an O vacancy with added SH near the interface of amorphous SiO2 on amorphous InGaZnO4, 0.8 Å into the amorphous InGaZnO4 from interface 1 by HISS (remark: one site in one model; shallow levels aren't counted; the passivant doesn't stay bonded at the defect; includes a wider rearrangement of the stack; a more oxidized form may be more stable) => stable charge with the Fermi level at the VBM of amorphous InGaZnO4 6 e, stable charge with the Fermi level at the CBM of amorphous InGaZnO4 1 e
substitutional Cu on an Ga site near the amorphous HfO2/amorphous InGaZnO4 interface, z = 3.1 Å into amorphous InGaZnO4, with z = 0 at interface 1 by r²SCAN (remark: one site in one model; shallow levels aren't counted) => stable charge with the Fermi level at the VBM of amorphous InGaZnO4 0.00 e, stable charge with the Fermi level at the CBM of amorphous InGaZnO4 -1 e
V_O with added Se near the a-Al2O3/a-InGaZnO4 interface, z = 0.2 Å into amorphous InGaZnO4, with z = 0 at interface 1 by TASK (remark: one site in one model; shallow levels aren't counted; the passivant doesn't stay bonded at the defect; includes a wider rearrangement of the stack; a more oxidized form may be more stable; its depth differs with its charge) => stable charge with the Fermi level at the VBM of amorphous InGaZnO4 6 e, stable charge with the Fermi level at the CBM of amorphous InGaZnO4 0.00 e